First-principles data

GaIr2Mn2Ti2Si (space group C222), collinear up-up-down state by BLYP (remark: doubtful: it includes the strain energy of another functional's geometry) => relative total energy (ferromagnetic start = 0) 7.751 meV per Mn atom
MnRh3Ga2 (space group P-3m1), spins up-down-up-down by PBEsol (remark: doubtful) => relative total energy (ferromagnetic start = 0) 23.75 meV per Mn atom
MnCu2SbS4 (space group Fmm2), collinear up-up-down state by r2SCAN (remark: doubtful) => relative total energy (ferromagnetic start = 0) 72.47 meV per Mn atom
BiPd5Mn (space group P4/mmm), collinear up-up-down state by optB86b-vdW (remark: doubtful) => relative total energy (ferromagnetic start = 0) 35.98 meV per Mn atom
Pd5MnAs (space group P4/mmm), spiral magnetic structure, 120° turn angle by LDA (remark: doubtful) => relative total energy (ferromagnetic start = 0) 91.22 meV per Mn atom
SnMn4Sb3 (space group P-6m2), spiral magnetic structure, 120° turn angle by PBEsol (remark: doubtful) => relative total energy (ferromagnetic start = 0) 73.38 meV per Mn atom
Mn4TiSc (space group F-43m), AFM ↑↑↓↓ by r2SCAN (remark: doubtful: it includes the strain energy of another functional's geometry) => relative total energy (ferromagnetic start = 0) -146.9 meV per Mn atom
MnKRbF6 (space group F-43m), noncoplanar tetrahedral spin state by HSE06 (remark: doubtful: the k-mesh, or the interpolation on it, may be too coarse) => relative total energy (ferromagnetic start = 0) 2.604 meV per Mn atom
PdMnP (space group Pmmn), +−+− spin arrangement by r2SCAN (remark: doubtful: it includes the strain energy of another functional's geometry) => relative total energy (ferromagnetic start = 0) 401.5 meV per Mn atom
Mn2RhSe4 (space group C2/m), spins up-up-down by r2SCAN (remark: doubtful) => relative total energy (ferromagnetic start = 0) -8.620 meV per Mn atom
MnK2CsSe4 (space group I-42m), spiral magnetic structure, 120° turn angle by HSE06 (remark: doubtful) => relative total energy (ferromagnetic start = 0) -9.377 meV per Mn atom
MnK2GeF6 (space group R-3), collinear up-up-down state by HSE06 (remark: doubtful: the k-mesh, or the interpolation on it, may be too coarse) => relative total energy (ferromagnetic start = 0) -2.910 meV per Mn atom
YMnC2 (space group Cmcm), spins up-up-down-down by LDA (remark: doubtful: it includes the strain energy of another functional's geometry) => relative total energy (ferromagnetic start = 0) 8.703 meV per Mn atom
NiMnBaAs2 (space group I-4m2), spiral magnetic structure, 120° turn angle by r2SCAN (remark: doubtful) => relative total energy (ferromagnetic start = 0) 23.51 meV per Mn atom
MnLaGe (space group Pmmn), AFM ↑↑↓↓ by r2SCAN (remark: doubtful) => relative total energy (ferromagnetic start = 0) -48.34 meV per Mn atom
Mn3Ge (space group Pm-3m), collinear up-up-down state by r2SCAN (remark: doubtful) => relative total energy (ferromagnetic start = 0) -114.6 meV per Mn atom
MnReIr8 (space group P4/m), spins up-up-down by HSE06 (remark: doubtful) => relative total energy (ferromagnetic start = 0) 8.395 meV per Mn atom
SnAlMn (space group P4/nmm), AFM ↑↑↓↓ by r2SCAN (remark: doubtful) => relative total energy (ferromagnetic start = 0) 49.91 meV per Mn atom
Ge2MnSe4 (space group C2/m), collinear up-up-down state by r2SCAN+rVV10 (remark: doubtful) => relative total energy (ferromagnetic start = 0) 70.32 meV per Mn atom
dimanganese nitride (Mn2N) (space group P-31m), collinear up-up-down state by HSE06 (remark: doubtful: it includes the strain energy of another functional's geometry) => relative total energy (ferromagnetic start = 0) -228.0 meV per Mn atom
OsMnBaO6 (space group P312), collinear up-up-down state by TM (remark: doubtful) => relative total energy (ferromagnetic start = 0) -102.1 meV per Mn atom